Computed values

Calculations on the gas-phase ligand-exchange reaction TaH2(CH3)Cl2 + SiH4 → TaH3Cl2 + SiH3CH3 with transition-state theory with Eckart tunneling on CCSD(T)//ωB97X-D3(BJ) (remark: not checked against measurements; its basis overbinds saddles with such heavy atoms, so the barrier is probably too low) yield a log₁₀ of the second-order rate constant (cm³ molecule⁻¹ s⁻¹) in the infinite-pressure limit at 100 °C of -26.0, a log₁₀ of the second-order rate constant (cm³ molecule⁻¹ s⁻¹) in the infinite-pressure limit at 200 °C of -23.4, a log₁₀ of the second-order rate constant (cm³ molecule⁻¹ s⁻¹) in the infinite-pressure limit at 300 °C of -21.8 and a log₁₀ of the second-order rate constant (cm³ molecule⁻¹ s⁻¹) in the infinite-pressure limit at 400 °C of -20.6.
Calculations on the gas-phase abstraction by CH3 from Rh(EtCp)(CO)2 giving Rh(cyclo[C(CH2CH2)CHCHCHCH])(CO)2 and CH4 with transition-state theory with Eckart tunneling on ωB97M-V//ωB97X-D3(BJ) (remark: not checked against measurements) yield a log₁₀ of the second-order rate constant (cm³ molecule⁻¹ s⁻¹) in the infinite-pressure limit at 100 °C of -20.3, a log₁₀ of the second-order rate constant (cm³ molecule⁻¹ s⁻¹) in the infinite-pressure limit at 200 °C of -19.1, a log₁₀ of the second-order rate constant (cm³ molecule⁻¹ s⁻¹) in the infinite-pressure limit at 300 °C of -18.2 and a log₁₀ of the second-order rate constant (cm³ molecule⁻¹ s⁻¹) in the infinite-pressure limit at 400 °C of -17.5.
Calculations on the gas-phase ligand exchange Rh(Me-amd)(CO)2 + GeH4 → RhH(CO)2 + GeH3N(C(CH3)(NCH3))(CH3) (Me-amd: N,N'-dimethylacetamidinate) with transition-state theory with Eckart tunneling on PBE0-D3(BJ)//ωB97X-D3(BJ) (remark: not checked against measurements) yield a log₁₀ of the second-order rate constant (cm³ molecule⁻¹ s⁻¹) in the infinite-pressure limit at 100 °C of -24.5, a log₁₀ of the second-order rate constant (cm³ molecule⁻¹ s⁻¹) in the infinite-pressure limit at 200 °C of -20.9, a log₁₀ of the second-order rate constant (cm³ molecule⁻¹ s⁻¹) in the infinite-pressure limit at 300 °C of -19.2 and a log₁₀ of the second-order rate constant (cm³ molecule⁻¹ s⁻¹) in the infinite-pressure limit at 400 °C of -18.4.
With transition-state theory with Eckart tunneling on ωB97M-V//ωB97X-D3(BJ), we obtain for the gas-phase oxidative addition Ru(dmbd)(CO)2 + H2S → RuH(dmbd)(SH)(CO)2 (dmbd: 2,3-dimethylbutadiene) (remark: this method missed its lab check on rates; overstated, as the saddle lies below the reactants; may be far slower at low pressure) a log₁₀ of the second-order rate constant (cm³ molecule⁻¹ s⁻¹) in the infinite-pressure limit at 100 °C of -9.9, a log₁₀ of the second-order rate constant (cm³ molecule⁻¹ s⁻¹) in the infinite-pressure limit at 200 °C of -10.6, a log₁₀ of the second-order rate constant (cm³ molecule⁻¹ s⁻¹) in the infinite-pressure limit at 300 °C of -11.2 and a log₁₀ of the second-order rate constant (cm³ molecule⁻¹ s⁻¹) in the infinite-pressure limit at 400 °C of -11.6.
Calculations on the gas-phase ligand-exchange reaction B(CH3)3 + SiCl(CH3)3 → BCl(CH3)2 + Si(CH3)4 with transition-state theory with Eckart tunneling on PW6B95-D3(BJ)//ωB97X-D3(BJ) (remark: not checked against measurements) yield a log₁₀ of the second-order rate constant (cm³ molecule⁻¹ s⁻¹) in the infinite-pressure limit at 100 °C of -41.1, a log₁₀ of the second-order rate constant (cm³ molecule⁻¹ s⁻¹) in the infinite-pressure limit at 200 °C of -35.7, a log₁₀ of the second-order rate constant (cm³ molecule⁻¹ s⁻¹) in the infinite-pressure limit at 300 °C of -32.1 and a log₁₀ of the second-order rate constant (cm³ molecule⁻¹ s⁻¹) in the infinite-pressure limit at 400 °C of -29.6.
With transition-state theory with Eckart tunneling on ωB97M-V//ωB97X-D3(BJ), we obtain for the formation of HfCl3 and GeH3Cl from HfCl4 and GeH3 via gas-phase abstraction (remark: not checked against measurements; a lower saddle may exist; strong spin-orbit coupling is left out) a log₁₀ of the second-order rate constant (cm³ molecule⁻¹ s⁻¹) in the infinite-pressure limit at 100 °C of -22.6, a log₁₀ of the second-order rate constant (cm³ molecule⁻¹ s⁻¹) in the infinite-pressure limit at 200 °C of -20.6, a log₁₀ of the second-order rate constant (cm³ molecule⁻¹ s⁻¹) in the infinite-pressure limit at 300 °C of -19.3 and a log₁₀ of the second-order rate constant (cm³ molecule⁻¹ s⁻¹) in the infinite-pressure limit at 400 °C of -18.3.
With transition-state theory with Eckart tunneling on PBE0-D3(BJ)//ωB97X-D3(BJ), we obtain for the abstraction IrH(PF3)4(g) + H(g) → Ir(PF3)4(g) + H2(g) (remark: not checked against measurements; strong spin-orbit coupling is left out) a log₁₀ of the second-order rate constant (cm³ molecule⁻¹ s⁻¹) in the infinite-pressure limit at 100 °C of -10.5, a log₁₀ of the second-order rate constant (cm³ molecule⁻¹ s⁻¹) in the infinite-pressure limit at 200 °C of -10.5, a log₁₀ of the second-order rate constant (cm³ molecule⁻¹ s⁻¹) in the infinite-pressure limit at 300 °C of -10.5 and a log₁₀ of the second-order rate constant (cm³ molecule⁻¹ s⁻¹) in the infinite-pressure limit at 400 °C of -10.4.
With transition-state theory with Eckart tunneling on r2SCAN-D4//ωB97X-D3(BJ), we obtain for the homogeneous gas-phase protolytic reaction between SiHBr3 and H2 producing SiH2Br2 and HBr (remark: the same calculation in ωB97M-V missed its lab check on rates) a log₁₀ of the second-order rate constant (cm³ molecule⁻¹ s⁻¹) in the infinite-pressure limit at 100 °C of -40.7, a log₁₀ of the second-order rate constant (cm³ molecule⁻¹ s⁻¹) in the infinite-pressure limit at 200 °C of -34.5, a log₁₀ of the second-order rate constant (cm³ molecule⁻¹ s⁻¹) in the infinite-pressure limit at 300 °C of -30.4 and a log₁₀ of the second-order rate constant (cm³ molecule⁻¹ s⁻¹) in the infinite-pressure limit at 400 °C of -27.6.
With transition-state theory with Eckart tunneling on PBE0-D3(BJ)//ωB97X-D3(BJ), we obtain for the gas-phase ligand exchange Hf(N(CH3)2)3Cp + Si2H6 → HfH(N(CH3)2)2Cp + CH3N(CH3)SiH2SiH3 (remark: not checked against measurements) a log₁₀ of the second-order rate constant (cm³ molecule⁻¹ s⁻¹) in the infinite-pressure limit at 100 °C of -20.5, a log₁₀ of the second-order rate constant (cm³ molecule⁻¹ s⁻¹) in the infinite-pressure limit at 200 °C of -19.5, a log₁₀ of the second-order rate constant (cm³ molecule⁻¹ s⁻¹) in the infinite-pressure limit at 300 °C of -18.9 and a log₁₀ of the second-order rate constant (cm³ molecule⁻¹ s⁻¹) in the infinite-pressure limit at 400 °C of -18.4.
With transition-state theory with Eckart tunneling on r2SCAN-D4//ωB97X-D3(BJ), we obtain for the gas-phase ligand exchange Co(acac)2 + Si2H6 → CoH(acac) + CH3C(O)CHC(CH3)OSiH2SiH3 (acac: acetylacetonate) (remark: not checked against measurements) a log₁₀ of the second-order rate constant (cm³ molecule⁻¹ s⁻¹) in the infinite-pressure limit at 100 °C of -30.4, a log₁₀ of the second-order rate constant (cm³ molecule⁻¹ s⁻¹) in the infinite-pressure limit at 200 °C of -25.5, a log₁₀ of the second-order rate constant (cm³ molecule⁻¹ s⁻¹) in the infinite-pressure limit at 300 °C of -22.3 and a log₁₀ of the second-order rate constant (cm³ molecule⁻¹ s⁻¹) in the infinite-pressure limit at 400 °C of -20.4.
Calculations on the homogeneous gas-phase protolytic reaction between B(CH3)3 and CH3OH producing B(CH3)2(OCH3) and CH4 with transition-state theory with Eckart tunneling on ωB97M-V//ωB97X-D3(BJ) (remark: this method missed its lab check on rates) yield a log₁₀ of the second-order rate constant (cm³ molecule⁻¹ s⁻¹) in the infinite-pressure limit at 100 °C of -25.9, a log₁₀ of the second-order rate constant (cm³ molecule⁻¹ s⁻¹) in the infinite-pressure limit at 200 °C of -23.6, a log₁₀ of the second-order rate constant (cm³ molecule⁻¹ s⁻¹) in the infinite-pressure limit at 300 °C of -22.0 and a log₁₀ of the second-order rate constant (cm³ molecule⁻¹ s⁻¹) in the infinite-pressure limit at 400 °C of -20.8.
With transition-state theory with Eckart tunneling on CCSD(T)//ωB97X-D3(BJ), we obtain for the homogeneous gas-phase protolytic reaction between Sn(CH3)3F and HF producing Sn(CH3)2F2 and CH4 (remark: the same calculation in ωB97M-V missed its lab check on rates; its basis overbinds saddles with such heavy atoms, so the barrier is probably too low) a log₁₀ of the second-order rate constant (cm³ molecule⁻¹ s⁻¹) in the infinite-pressure limit at 100 °C of -24.6, a log₁₀ of the second-order rate constant (cm³ molecule⁻¹ s⁻¹) in the infinite-pressure limit at 200 °C of -22.2, a log₁₀ of the second-order rate constant (cm³ molecule⁻¹ s⁻¹) in the infinite-pressure limit at 300 °C of -20.6 and a log₁₀ of the second-order rate constant (cm³ molecule⁻¹ s⁻¹) in the infinite-pressure limit at 400 °C of -19.4.